Calculated properties

DFT-r2SCAN predicts that the (10-10) surface of Hf2N in P-3m1 (16.7 Å slab) has a work function of 3.6 eV.

rev-vdW-DF2 predicts that the (0 0 1) surface of LiO2 in Pa-3 (7.2 Å slab) has a work function of 5.7 eV.